SevenNet-l3i5 (machine-learned potential) gives orthorhombic Al4GaSb5 (100) (Imm2) (6.5 Å slab) a surface formation energy of 0.45 J m⁻².
PET-OMAD-S (machine-learned potential) gives monoclinic ZnCd4Se3S2 (Cm) a VRH shear modulus G of 17.95 GPa, a Young's modulus E in the Hill approximation of 48.67 GPa, a Γ-point frequency of the computational cell's topmost phonon branch of 284.8 1/cm, an energy relative to the composition-weighted average of Cd4ZnS5 and Cd4ZnSe5 in their Cm forms of 6.971 meV atom⁻¹, a Voigt-Reuss-Hill Poisson ratio ν_VRH of 0.356 and a polycrystalline P-wave velocity of 3.882 km/s.
GGA-PBE predicts that a C-on-N substitution (site 3 of 6) in monoclinic TiZr4HfN6 (Cm) (substituted fraction x = 1/18) has an electronic density of states near the Fermi level (within about 0.4 eV) of 0.297 states/eV per atom.
GGA-PBE gives orthorhombic TiHfTe10 (Amm2) (remark: doubtful: it includes the strain energy of another functional's geometry) an E_form of -0.43 eV atom⁻¹.
r2SCAN+D3(BJ) gives an Al-on-Si substitution (site 2 of 3) in trigonal SiSn (P3m1) (16.7% Al doping) a calculated HOMO-LUMO gap of 0.000 eV.
GGA-PBEsol gives orthorhombic HPbOBr (100) (Pnma) (10.9 Å slab) an ionisation energy of 6.54 eV.
r²SCAN gives tetragonal CuLiS (P42/mmc) a softest optical mode frequency at q = 0 (negative if unstable) of 48.79 1/cm.
HSE06@PBE gives monoclinic Zn3Mg5Cd2Te10 (Pm) a calculated band gap of 2.16 eV.
GGA-PBE predicts that orthorhombic NiCoFe (010) (Imm2) (5.3 Å slab) has a vacuum work function of 4.26 eV.
PBE+D2 predicts that an atomically thin sheet of 1T-TiSe2 (thickness of 2 layers) has a vacuum work function of 5.36 eV.
DFT-LDA predicts that an atomically thin sheet of monoclinic Mo2W2S5Se3 (Cm) (1L) (remark: doubtful) has an ionisation energy of 5.60 eV.
GGA-PBE predicts that orthorhombic NbTa (010) (Cmmm) (13.9 Å slab) has an electronic density of states near the Fermi level (within about 0.2 eV) of 1.350 states/eV per atom.
SevenNet-0+D3(BJ) (machine-learned potential) predicts that an As-on-Se substitution (next to 3 Ga) in trigonal GaIn3Te2Se2 (P3m1) (substituted fraction x = 1/8) has an energy of substitution of 0.80 eV.
PET-OMat-S (machine-learned potential) predicts that cubic GeCo (Pm-3m) has a V/N of 12.5 Å^3/atom.
GGA-PBEsol predicts that orthorhombic GeSi5 (100) (Imm2) (H-terminated 7.8 Å slab) has a calculated band gap of 1.08 eV.
DFT-LDA gives a neutral vacant Ta site in orthorhombic Al4TaTi (Amm2) (cell size N_atoms = 36) an electronic density of states near the Fermi level (within about 0.4 eV) of 0.422 states/eV per atom.
PBE+D3(BJ) gives orthorhombic Zn2HgSe3 (100) (Imm2) (6.1 Å slab) a calculated band gap of 1.45 eV.
rev-vdW-DF2 predicts that monoclinic NiCoBr4 (C2/m) has a total magnetic moment per atom of 0.81 μ_B/atom.
GGA-PBE gives a neutral vacant Hf site in Hf2CSn MAX phase (P63/mmc) (32-atom supercell, referenced to the pure elements) (remark: doubtful) a formation energy of 3.58 eV.
r²SCAN gives cubic FeVSb a polycrystalline P-wave velocity of 5.779 km/s, a vt (polycrystal) of 2.930 km/s and a Debye temperature (elastic) of 389.2 K.
PBE+D3 gives tetragonal Sn2AuCu2Ag (100) (I4mm) (4.2 Å slab) a vacuum work function of 4.25 eV.
RPBE+D3 predicts that cubic Ag (110) (Fm-3m) (11.7 Å slab) has a vacuum work function of 4.03 eV. In the lab, it shows a work function of 4.52 eV (single crystal, (110) face, photoelectric).
GGA-PBEsol predicts that Cl substituting for Se (next to 3 Li) in LiNa2CuSe2 (P-6m2) (12.5% Cl) (remark: doubtful) has a net spin magnetic moment per cell of 0.122 μ_B and a maximum local spin moment of 0.005 μ_B.
GGA-PBEsol gives an O-on-N substitution in hexagonal MoTiN2 (P-6m2) (substituted fraction x = 1/18) a lattice parameter a of 2.873 angstrom, a lattice parameter c of 5.348 angstrom, a ⟨d⟩ from the doped site to its 6 NNs of 2.179 angstrom and a change in cell volume per atom of 0.335 %.